DFT results

DFT-HSE06 run on zinc-blende GeSi, vacant Si site (VSi), an ordered alloy, charge +1, spin 1/2, about C3v symmetry, nucleus: Ge with 3 Si at 2.41 Å, with the most spin (remark: sensitive to the k-mesh; rough, as it's sensitive to the k-mesh; the isotropic part lacks core polarization) finished: a_iso(⁷³Ge) = -182 MHz, anisotropic ⁷³Ge hyperfine coupling constant b (A∥ = a + 2b) = -20.1 MHz
LC-ωPBE-D3(BJ)/SMD//B3LYP-D4 with no outer waters run on the aqueous conversion of [Ge(HO2)2(OH)4]²⁻ (octahedral, singlet, ligand bound by 2 O, protonated at O ×2) to [GeO(HO2)2(OH)2]²⁻ (trigonal bipyramidal, singlet, ligand bound by 2 O, protonated at O ×2), balanced by liquid water; ligand, in any protonation state: peroxide (remark: not checked against measurements) finished: standard Gibbs free energy change at 25 °C = 15.8 kJ/mol